Calculated properties

formula & symmetry & theory & atomic volume [A^3/atom] \\
\hline
MoW$_{2}$VS$_{8}$ & Pmm2 & PBE+D3(BJ) & 17.1 \\